{"compound": "OH-terminated β-Ga₂O₃(010) with 5.8 terminal and 5.8 bridging hydroxyls per nm²", "system": "S atom (in C2H5S; bonded to C, and to Ga of the surface; accepting an H bond from O) of the adsorbed product of the step OH* + EtSH → SEt* + H2O, surface coverage 0.73 nm⁻²", "method": "HSE06 ΔSCF on r²SCAN+rVV10 geometries", "remark": "its lab check passed, but had no case like this; the product may have lower forms", "core-level S 2p3/2 binding energy (from the vacuum level of the adsorbate-free surface, calibrated to one measured line) [eV]": 166.87}
{"compound": "uncovered (111) face of rhodium", "system": "surface Rh atom (bonded to 2 H and 9 Rh; 0.1 Å above the adsorbate-free surface's top heavy atom) beside the adsorbed product of the step SiH3* → SiH2* + H* (earlier: SiH4 dissociates at its bond to H), surface coverage 1.01 nm⁻²", "method": "r²SCAN ΔSCF on r²SCAN+rVV10 geometries", "remark": "its lab check passed, but had no case like this; two H had left the Si atom beforehand, which the equation doesn't show; the product may have lower forms", "core-level Rh 3d5/2 binding energy (from the Fermi level, calibrated to one measured line) [eV]": 306.87, "core-level Rh 3d5/2 binding-energy shift (relative to the substrate's own line) [eV]": -0.35, "initial-state part of the Rh 3d5/2 shift (relative to the substrate's own line) [eV]": -0.43, "final-state (screening) part of the Rh 3d5/2 shift (relative to the substrate's own line) [eV]": 0.08}
{"compound": "one Re atom on free-standing graphene with a divacancy", "method": "HSE06+rVV10 on r²SCAN+rVV10 geometries", "remark": "the same calculation in r2SCAN+rVV10 missed its lab check", "energy relative to an adatom on the pristine sheet (at its deepest site) [eV]": -8.17, "energy relative to an adatom on the pristine sheet (at the transition state for passing through) [eV]": -6.69}
{"compound": "gaseous CH3F", "system": "name: fluoromethane", "method": "ωB97X-D3(BJ)", "zero-point energy [eV]": 1.075, "lowest harmonic wavenumber [cm-1]": 1085, "highest harmonic wavenumber [cm-1]": 3145}
{"compound": "Al(N(CH₃)₂)(Me-amd) dissociation to Al(N(CH₃)₂) + Me-amd on CoAl(110) (Al/Co-terminated, all species adsorbed)", "system": "Me-amd: N,N'-dimethylacetamidinate", "method": "optB88-vdW//rev-vdW-DF2", "remark": "this method puts whole depositions too far uphill", "reaction energy (each species adsorbed separately) [eV]": 0.35}
{"compound": "amorphous In-Ga-Zn-O (In:Ga:Zn = 2:1:1)", "system": "O atom (bonded to 3 In and 1 Zn; 2.96 Å from the defect) at interstitial H (charge -1; as H on metal; nearest metals Ga at 1.9 Å, In at 2.0 Å, Zn at 2.5 Å, In at 3.0 Å and In at 3.1 Å)", "method": "DFT-r2SCAN", "remark": "not checked against measurements; a learned potential made the glass; usually not the lowest form at this charge; without the cell's charged background, about 0.2 eV higher per unit of positive charge; with the core hole its sign may differ", "initial-state O 1s binding-energy shift (relative to its element's mean in the defect-free film) [eV]": -0.10, "initial-state O 1s binding-energy shift (relative to the same atom without the defect) [eV]": -0.06}
{"compound": "the gas-phase reaction Si(CH3)3(NHSi(CH3)3) + cyclo[NHSiH2NHSiH2] → Si(CH3)3(NHSiH2NHSiH2NHSi(CH3)3)", "system": "second reactant: a molecular model of a silazane ring of two Si; surface modeled: silicon nitride", "method": "ωB97X-D3(BJ)", "Si-N distance (reacting bond in the first reactant) [Å]": 1.73, "Si-N Mayer bond order (reacting bond in the first reactant)": 1.08, "Hirshfeld charge on the Si at the reaction site in the first reactant [e]": 0.42}
{"compound": "C54 TiSi2(001) with one adsorbed Ti atom per cell", "system": "157 Å² surface cell, with a the shortest axis and c the longest", "method": "PBEsol + Boltzmann transport", "remark": "the same calculation in r2SCAN missed its lab check on pure metals; the bare face reconstructs in this cell; includes a change of the whole surface's reconstruction", "diffuseness 1 - p of electron scattering (share of drift momentum lost, 0 if specular)": 0.754, "added resistivity times thickness per surface of a thick film (averaged over current directions) [μΩ cm nm]": 12.44, "added resistivity times thickness per surface of a thick film (current along [100]) [μΩ cm nm]": 13.67, "added resistivity times thickness per surface of a thick film (current along [010]) [μΩ cm nm]": 11.21, "diffuse-scattering cross-section per defect [Å²]": 79.9, "rise in resistivity times thickness over the clean surface's, scaled to one defect per nm² [μΩ cm nm]": 13.19}
{"compound": "gaseous SiFCl2I⁻", "system": "doublet, anion of: dichlorofluoroiodosilane", "method": "ωB97X-D3(BJ)", "Si-F distance [Å]": 1.621, "shortest Si-Cl distance (center to ligand) [Å]": 2.112, "longest Si-Cl distance (center to ligand) [Å]": 2.189, "Si-I distance [Å]": 2.731, "Cl-Si-Cl angle [degrees]": 101, "smallest Cl-Si-F angle [degrees]": 97}
{"compound": "alpha-SnO", "system": "Hf_Sn", "method": "DFT-HSE06", "remark": "a charge may not be stable; a further charge may be stable; this method missed its lab check", "highest stable charge [e]": 1}
{"compound": "amorphous phase of TiSi₂O₆", "system": "reaction Ti-O + H2O → Ti-OH + H-O of one molecule with one Ti-O bond, at one 2.18 Å bond picked for a low transition state and for a low product, with the attacked Ti bonded to 6 O, and the leaving O to 3 Ti at angles of 92° and 98° to the bond, with the molecule beside it, before it reacts", "method": "r²SCAN+rVV10", "remark": "a learned potential made the glass; other bonds change too", "Bader charge of the attacked Ti [e]": 2.29, "Bader charge of the leaving O [e]": -1.09, "Bader charge of the molecule's O [e]": -1.32, "Bader charge of the transferred H [e]": 0.68}
{"compound": "InGaZnO4", "space_group": "P2/m", "system": "interstitial N, with its cations ordered, net spin 0 μB at charge +5 and 1 μB at charge +4", "method": "DFT-HSE06", "remark": "one charge is never the lowest (negative U); an unsure charge correction", "mass-weighted displacement ΔQ between the charge states (+5/+4) [amu^½ Å]": 3.95, "largest displacement of an atom between the charge states (+5/+4) [Å]": 0.23}
{"compound": "tetragonal (P42/nmc) Hf0.5Zr0.5O2 with Al on 6.25% of the cation sites, compensating vacancies on 1.56% of the O sites and uncompensated vacancies on 1.56% of the O sites", "system": "stress-free, one quasi-random Hf15Zr15Al2O62 cell", "method": "r²SCAN+rVV10", "remark": "the cell is held, and may deform if free", "mean Born effective charge of Al [e]": 3.14, "mean Born effective charge of Hf [e]": 5.27, "mean Born effective charge of Zr [e]": 5.20, "mean Born effective charge of O [e]": -2.63}
{"compound": "bare Si(100) p(2×2) surface with tilted dimers", "system": "C atom (bonded to N and 2 C; one of 2 alike) of intact adsorbed benzotriazole, surface coverage 0.85 nm⁻²", "method": "HSE06 ΔSCF on r²SCAN+rVV10 geometries", "remark": "not checked against measurements; less sure, as electrons probably drifted into a level that the hole pulls down", "core-level C 1s binding-energy shift (relative to C bonded to N and 2 C in gaseous benzotriazole, 1.38, 1.40 and 1.41 Å from its heavy neighbours) [eV]": -0.09}
{"compound": "amorphous oxide of Ga and Zn in the atomic ratio 1:1", "system": "12 O atoms (those within 4 Å of the defect) at interstitial H (charge -1; as H on metal; nearest metals Ga at 1.6 Å, Zn at 2.4 Å, Ga at 3.0 Å, Ga at 3.2 Å and Zn at 3.3 Å)", "method": "DFT-r2SCAN", "remark": "not checked against measurements; a learned potential made the glass; usually not the lowest form at this charge; without the cell's charged background, about 0.2 eV higher per unit of positive charge", "mean initial-state O 1s binding-energy shift (relative to the same atoms without the defect) [eV]": -0.05}
{"compound": "Al1 Ti1", "space_group": "P4/mmm, #123", "system": "suspended (111)-oriented film, 0.69 nm in thickness,, slab of 3 atomic layers, Miller indices based on the 4-atom cell", "method": "DFT-r2SCAN", "remark": "magnetic here, unlike the bulk, perhaps spuriously; functionals differ widely on its moments", "largest atomic magnetic moment [μB]": 1.04, "lowest atomic magnetic moment (negative if opposed to the largest) [μB]": -0.02, "net sum of the atomic magnetic moments (per 6-atom cell) [μB]": 2.30}
{"compound": "aqueous [Ni(C₅H₇O₂)(OH)(H₂O)₃] complex", "system": "octahedral, triplet, ligand bound by 2 carbonyl O; ligand, in any protonation state: acetylacetonate", "method": "ωB97M-V/SMD//B3LYP-D4 with no outer waters", "intrinsic atomic orbital charge on Ni [e]": 1.37, "intrinsic atomic orbital charge on the acetylacetonate ligand [e]": -0.75, "mean intrinsic atomic orbital charge per water ligand [e]": 0.05, "intrinsic atomic orbital charge on the hydroxide ligand [e]": -0.77, "intrinsic atomic orbital charge on the most positive H [e]": 0.428, "spin population on Ni": 1.76}
{"compound": "an isolated pair of neutral In and Sn atoms", "system": "lowest electronic state found, relative to the separate atoms", "method": "scalar-relativistic Hartree-Fock", "remark": "not checked against measurements", "interaction energy (0.8 Å apart) [eV]": 700.2, "interaction energy (0.9 Å apart) [eV]": 446.9, "interaction energy (1 Å apart) [eV]": 290.7, "interaction energy (1.1 Å apart) [eV]": 187.7, "interaction energy (1.2 Å apart) [eV]": 120.9, "interaction energy (1.3 Å apart) [eV]": 78.44}
{"compound": "hydroxylated monoclinic ZrO2(-111), with 4.5 bridging OH per nm²", "system": "reaction C4H12NOSi* + H2 → C4H13NOSi + H* at a full inhibitor layer of bis(dimethylamino)dimethylsilane (bound by SiMe2(NMe2)2 + H* → SiC4H12N* + C2H7N; 2.3 per nm²), 1.33 nm² cell, gas at 10 Pa", "method": "transition-state theory on optB88-vdW//r²SCAN+rVV10", "remark": "r2SCAN+rVV10 missed its lab check on layers' densities and losses; a higher saddle may lie on the way; other bonds change too; with estimated vibrations", "log10 of the net rate per site in s⁻¹, ignoring competing reactions (150 °C)": -24.8, "log10 of the net rate per site in s⁻¹, ignoring competing reactions (250 °C)": -18.3, "log10 of the net rate per site in s⁻¹, ignoring competing reactions (350 °C)": -13.9, "log10 of the net rate per site in s⁻¹, ignoring competing reactions (450 °C)": -10.8}
{"compound": "an isolated pair of neutral Ir and Au atoms", "system": "lowest electronic state found, relative to the separate atoms", "method": "scalar-relativistic MP2", "remark": "not checked against measurements; lacks spin-orbit coupling, which matters here", "interaction energy (2.4 Å apart) [eV]": -2.360}
{"compound": "Zn and Mo co-doped wurtzite GaN (12.5% and 4.17% of cation sites, respectively)", "system": "σ = 0, single SQS configuration, Ga₄₀Zn₆Mo₂N₄₈", "method": "DFT (LDA)", "remark": "the same calculation in r2SCAN+rVV10 missed its lab check; the gap is narrow, which makes responses unsure", "optical permittivity perpendicular to c": 6.73, "optical permittivity along c": 7.12}
{"compound": "uncovered (0001) face of ruthenium", "system": "band of the umbrella of CH3 bonded to three Ru (one mode per cell) at the reacting site before the step Me* + H* → CH4 (earlier: CH4 dissociates at a bond to H), cell area 1.0 nm²", "method": "rev-vdW-DF2", "remark": "not checked against measurements", "infrared intensity (per cell, field normal to the surface) [km/mol]": 18}
{"compound": "gas-phase ion-pair formation e⁻ + AlMe2(CH2SiMe3) → AlMe(CH2SiMe3)⁺ (rearranged) + CH3⁻ + e⁻", "method": "r²SCAN-D4//ωB97X-D3(BJ)", "remark": "not checked against measurements", "thermochemical threshold energy at 0 K [eV]": 9.09}
{"compound": "clean CoSi₂(111) with the surface stacking sequence Si/Co/Si", "system": "surface Co atom (bonded to H and 7 Si; 0.6 Å below the adsorbate-free surface's top heavy atom) beside reacted SiH(NMe2)3 (split into C6H18N3Si (on Co and Si) and H (on Co)), surface coverage 0.91 nm⁻²", "method": "r²SCAN ΔSCF on r²SCAN+rVV10 geometries", "remark": "its lab check passed, but had no case like this; its calibration, in a metal, may not carry over; other products may be lower", "core-level Co 2p3/2 binding energy (from the Fermi level, calibrated to one measured line) [eV]": 778.54}